formula & case & functional & remark & reaction energy at infinite separation of reactants and products [eV] \\
\hline
•Ga≡N3 defect near the interface of Si$_{3}$N$_{4}$ on polar-face GaN & 0.6 Å into the GaN from interface 1, the Ga face, (0001), of GaN against Si3N4, total charge 0, reaction: Ga-H + HF → Ga-F + H2 & HSE06 hybrid DFT & one path at one site in one model; not checked against measurements & -0.86 \\
Ge dangling bond, two Ge and one Si backbonds, near the SiO$_{2}$/Si$_{0.25}$Ge$_{0.75}$(001) interface with relaxed Si$_{0.25}$Ge$_{0.75}$ & 0.5 Å into the Si0.25Ge0.75 from interface 2, total charge 0, reaction: Ge• + H2 → Ge-H + H & HSE06 hybrid DFT & one path at one site in one model; this method missed its lab check & 1.26 \\
a Ge dangling bond (backed by three Ge) near the interface of SiO2 on Ge(001) & 0.7 Å into the Ge from interface 1, total charge 0, reaction: Ge• + HF → Ge-F + H & HSE06 hybrid DFT & one path at one site in one model; an end point may not be fully relaxed; not checked against measurements & 1.42 \\
Ge•(Si₂Ge) dangling bond near the relaxed Si$_{0.75}$Ge$_{0.25}$(001)/SiO$_{2}$ boundary & 0.9 Å into the Si0.75Ge0.25 from interface 1, total charge 0, reaction: Ge• + HCl → Ge-Cl + H & HISS & one path at one site in one model; an end point may not be fully relaxed; not checked against measurements & 1.14 \\
Si dangling bond back-bonded to two Si and one O near the Al$_{2}$O$_{3}$/Si(001) interface & 0.6 Å into the Si from interface 1, the upper (001) face of Si against Al2O3, total charge 0, reaction: Si• + H2 → Si-H + H & LC-ωPBE & one path at one site in one model; may include a change elsewhere in the stack; the same calculation in HSE06 missed its lab check & 0.96 \\
Ga dangling bond back-bonded to three N atoms near the Al$_{2}$O$_{3}$/Al$_{0.25}$Ga$_{0.75}$N(0001) interface & 0.9 Å into the Al0.25Ga0.75N from interface 1, the Ga face, (0001), of Al0.25Ga0.75N against Al2O3, total charge 0, reaction: Ga• + HF → Ga-F + H & LC-ωPBE & one path at one site in one model; not checked against measurements & 0.23 \\
a Ge dangling bond (backed by three O) near the interface of nitrided GeO2 on Ge(001) & 5.1 Å into the amorphous GeO2 from interface 1, total charge 0, reaction: Ge• + HCl → Ge-Cl + H & HSE06 hybrid DFT & one path at one site in one model; not checked against measurements & 0.88 \\
•Ga≡N3 defect near the interface of SiO$_{2}$ on polar-face Al$_{0.25}$Ga$_{0.75}$N & 0.6 Å into the Al0.25Ga0.75N from interface 1, the metal face, (0001), of Al0.25Ga0.75N against SiO2, total charge 0, reaction: Ga-H + HF → Ga-F + H2 & r²SCAN+rVV10 & one path at one site in one model; may include a change elsewhere in the stack; not checked against measurements & -0.85 \\
Ge dangling bond back-bonded to two Ge and one O near the Al$_{2}$O$_{3}$/Ge(001) interface & 0.3 Å into the Ge from interface 2, the lower (001) face of Ge against Al2O3, total charge 0, reaction: Ge• + HF → Ge-F + H & HSE06 hybrid DFT & one path at one site in one model; not checked against measurements & 1.83 \\
a Si dangling bond (backed by two Si and one O) near the interface of Hf0.5Zr0.5O2/SiO2 on Si(001) & 0.5 Å into the Si from interface 4, the lower (001) face of Si against SiO2, total charge 0, reaction: Si• + H2 → Si-H + H & r2SCAN meta-GGA & one path at one site in one model; the same calculation in HSE06 missed its lab check & 1.02 \\
Ga dangling bond back-bonded to three As atoms near the HfO$_{2}$/GaAs(110) interface & 1.0 Å into the GaAs from interface 2, the lower (110) face of GaAs against HfO2, total charge 0, reaction: Ga• + H2 → Ga-H + H & HSE06 hybrid DFT & one path at one site in one model; not checked against measurements & 1.49 \\
interface between SiO$_{2}$ and Si(001) in model 2 & Si dangling bond (backed by three Si, a model of the Pb1 centre) near the interface, 1.1 Å into the Si from interface 2, total charge 0, reaction: Si• + HF → Si-F + H & HSE06 hybrid DFT & one path at one site in one model; an end point may not be fully relaxed; not checked against measurements & 0.56 \\